DFT results

(010)-oriented CdGe<sub>2</sub>O<sub>5</sub> surface (space group #2), thickness t = 9.9 Å; r²SCAN+D3(BJ)-ATM; surface energy per unit area 1.54 J/m2
(100)-oriented intermetallic LaSc<sub>2</sub>Ga<sub>2</sub> surface (space group #139), thickness t = 4.4 Å; LDA (remark: doubtful: it includes the strain energy of another functional's geometry); surface energy per unit area 1.24 J/m2
(100)-oriented intermetallic Ru<sub>4</sub>Ni<sub>3</sub> surface (space group #12), thickness t = 8.5 Å; MACE-MPA-0 (machine-learned potential); surface energy per unit area 2.85 J/m2
potassium lithium copper chloride (KLiCu<sub>2</sub>Cl<sub>4</sub>) (space group #23), (001) facet, thickness t = 8.0 Å; rev-vdW-DF2 (remark: doubtful: it includes the strain energy of another functional's geometry); surface energy per unit area 0.19 J/m2
(110)-oriented intermetallic RuPdGa<sub>2</sub> surface (space group #225), thickness t = 10.7 Å; LDA (remark: doubtful: it includes the strain energy of another functional's geometry); surface energy per unit area 1.51 J/m2
(010)-oriented CuBSSe surface (space group #9), thickness t = 10.8 Å; HSE06; surface energy per unit area 0.29 J/m2
Ga2PSb (space group P3m1), (11-20) surface, 8.1 Å film; r²SCAN; surface energy per unit area 0.44 J/m2
nickel tin antimonide (Ni<sub>8</sub>Sn<sub>2</sub>Sb) (space group #71), (001) facet, thickness t = 16.4 Å; rev-vdW-DF2 (remark: doubtful: it includes the strain energy of another functional's geometry); surface energy per unit area 2.00 J/m2
Cd6SSe5 (space group Cmmm), (100) surface, 8.4 Å film; LDA (remark: doubtful: it includes the strain energy of another functional's geometry); surface energy per unit area 0.46 J/m2
tantalum niobium vanadium carbide (Ta<sub>3</sub>Nb<sub>2</sub>VC<sub>6</sub>) (space group #12), (010) facet, thickness t = 14.0 Å; HSE06 (remark: doubtful: it includes the strain energy of another functional's geometry); surface energy per unit area 3.43 J/m2
(0001)-oriented intermetallic V<sub>2</sub>Mo<sub>2</sub>Al<sub>3</sub> surface (space group #166), thickness t = 6.1 Å; r²SCAN; surface energy per unit area 2.25 J/m2
ZrIrP (space group P-62m), (10-10) surface, 22.1 Å film; PET-MAD-S 1.6 (machine-learned potential); surface energy per unit area 2.30 J/m2
Al2GaP2As (space group Imm2), (010) surface, 5.9 Å film; rev-vdW-DF2 (remark: doubtful: it includes the strain energy of another functional's geometry); surface energy per unit area 1.02 J/m2
(11-20)-oriented delta-Pd<sub>2</sub>Al<sub>3</sub> surface, thickness t = 4.2 Å; r²SCAN+D3(BJ); surface energy per unit area 1.76 J/m2
(11-20)-oriented Ga<sub>5</sub>N<sub>2</sub>PAs<sub>2</sub> surface (space group #160), thickness t = 7.3 Å; HSEsol (remark: doubtful: it includes the strain energy of another functional's geometry); surface energy per unit area 0.35 J/m2
Co3Ni2Ag (space group P-6m2), (11-20) surface, 7.6 Å film; PET-OMat-S (machine-learned potential); surface energy per unit area 1.78 J/m2
(100)-oriented intermetallic W<sub>2</sub>CoPt surface (space group #139), thickness t = 9.4 Å; r²SCAN+rVV10; surface energy per unit area 3.69 J/m2
(311)-oriented L12 MnPt<sub>3</sub> surface, thickness t = 7.0 Å; PBEsol; surface energy per unit area 2.44 J/m2
(110)-oriented Sn<sub>2</sub>OFBr surface (space group #67), thickness t = 5.1 Å; SevenNet-l3i5 (machine-learned potential); surface energy per unit area 0.09 J/m2
(010)-oriented Ag<sub>2</sub>HgGeSeTe<sub>3</sub> surface (space group #8), thickness t = 13.3 Å; vdW-DF2 (remark: doubtful: it includes the strain energy of another functional's geometry); surface energy per unit area 0.31 J/m2
beryllium zinc sulfide (BeZnS<sub>2</sub>) (space group #31), (010) facet, thickness t = 21.7 Å; PBEsol; surface energy per unit area 0.59 J/m2
rhodium nickel germanide (Rh<sub>2</sub>NiGe) (space group #225), (110) facet, thickness t = 8.3 Å; vdW-DF-C09 (remark: doubtful: it includes the strain energy of another functional's geometry); surface energy per unit area 2.09 J/m2
(0001)-oriented intermetallic Ir<sub>2</sub>In<sub>3</sub> surface (space group #164), thickness t = 22.0 Å; PBEsol; surface energy per unit area 1.13 J/m2
(110)-oriented intermetallic ZrAu<sub>2</sub>Ga surface (space group #225), thickness t = 7.0 Å; HSE06 (remark: doubtful: it includes the strain energy of another functional's geometry); surface energy per unit area 1.26 J/m2